Crystal  Symmetry  System  Method  Theoretical smallest valence-to-conduction band gap at the same k-point [eV]
Ba2Te2SeS  P1  biaxially strained by -2.4% in the (001) plane  vdW-DF  0.417